Simulation summary

GeInSbSe4 (R3m) by HSE06 (remark: doubtful: it includes the strain energy of another functional's geometry) → heat of formation -0.33 eV atom⁻¹